Mn2SO4 [P2/c], on the lattice of Zn2SO4 | PBEsol (remark: doubtful) | density of states N(E) averaged over approximately E$_F$ ± 0.4 eV: 0.152 states/eV per atom | spin polarization near the Fermi level: -58.61 %